First-principles data

Q: What does r2SCAN+rVV10 give for lithium- and gallium-codoped wurtzite ZnO, with 16.7% and 16.7% of cation sites occupied, respectively (stress-free, one quasi-random Zn32Li8Ga8O48 cell) (remark: not checked against measurements)?
A: The ε11^S (static, ⊥ c) is 8.78 and the static dielectric tensor component ε33 at fixed strain is 9.48.

Task: estimate the PBEsol result for wurtzite Zn₀.₆₇Mg₀.₃₃O doped with Sc (12.5% of cation sites), charge-compensated by cation vacancies (6.25% of cation sites) (stress-free, one quasi-random Zn23Mg16Sc6O48 cell) (remark: not checked against measurements).
Answer: ε11^S (static, ⊥ c) 8.17 and static dielectric tensor component ε33 at fixed strain 12.03

Q: What does LDA give for wurtzite Zn0.67Mg0.33O with La on 4.17% of the cation sites and compensating vacancies on 2.08% of the cation sites (stress-free, one quasi-random Zn29Mg16La2O48 cell) (remark: not checked against measurements)?
A: The ε11^S (static, ⊥ c) is 8.14 and the static dielectric tensor component ε33 at fixed strain is 10.11.

Task: estimate the r2SCAN+rVV10 result for wurtzite AlN with Ca on 25% of the cation sites and Sn on 25% of the cation sites (stress-free, one quasi-random Al24Ca12Sn12N48 cell).
Answer: ε11^S (static, ⊥ c) 10.33 and static dielectric tensor component ε33 at fixed strain 12.13

Task: estimate the r2SCAN+rVV10 result for wurtzite ZnO in which Na replaces 8.33% of the cations and 4.17% of the O sites are left vacant for charge compensation (stress-free, one quasi-random Zn44Na4O46 cell) (remark: not checked against measurements).
Answer: ε11^S (static, ⊥ c) 8.55 and static dielectric tensor component ε33 at fixed strain 9.28